Q: What does r²SCAN give for monoclinic SnWTe4 [P2/m]?
A: The mean distance between the tungsten site and the 6 closest atoms is 2.739 Å.

Task: estimate the PBE+D3(BJ) result for monoclinic WMo3S6Se2 [Pm].
Answer: mean distance between the tungsten site and the 6 closest atoms 2.444 Å

Task: estimate the GGA-PBEsol result for monoclinic Zr5WN6 [C2/m].
Answer: mean distance between the tungsten site and the 6 closest atoms 2.248 Å

Task: estimate the r²SCAN result for orthorhombic Nb3WO8 [Cmmm] (remark: doubtful).
Answer: mean distance between the tungsten site and the 6 closest atoms 1.996 Å

Task: estimate the LDA result for monoclinic HfWNb2N4 [P2/m].
Answer: mean distance between the tungsten site and the 6 closest atoms 2.166 Å

Task: estimate the GGA-PBEsol result for monoclinic TaWPt2Te8 [P2/m].
Answer: mean distance between the tungsten site and the 6 closest atoms 2.717 Å

Q: What does GGA-PBEsol give for monoclinic TaWCN [Cm]?
A: The mean distance between the tungsten site and the 6 closest atoms is 2.203 Å.

Q: What does rev-vdW-DF2 give for monoclinic W4Te7S [Cm]?
A: The mean distance between the tungsten site and the 6 closest atoms is 2.698 Å.

Task: estimate the GGA-PBEsol result for monoclinic Na2Cu2WO6 [C2/m].
Answer: mean distance between the tungsten site and the 6 closest atoms 1.937 Å

Q: What does GGA-PBE give for monoclinic WPtPd2Si4 [Pm]?
A: The mean distance between the tungsten site and the 6 closest atoms is 2.522 Å.

Task: estimate the GGA-PBE result for NbW3O8 [P2/m].
Answer: mean distance between the tungsten site and the 6 closest atoms 2.033 Å

Task: estimate the rev-vdW-DF2 result for monoclinic Hf2WS3Te3 [Cm].
Answer: mean distance between the tungsten site and the 6 closest atoms 2.629 Å

Task: estimate the GGA-PBE result for monoclinic Zr3Ti3WN7 [Cm].
Answer: mean distance between the tungsten site and the 6 closest atoms 2.216 Å

Task: estimate the GGA-PBEsol result for monoclinic ZrWO5 [Pm].
Answer: mean distance between the tungsten site and the 6 closest atoms 1.921 Å

Q: What does rev-vdW-DF2 give for monoclinic WSSe [P2/m]?
A: The mean distance between the tungsten site and the 6 closest atoms is 2.497 Å.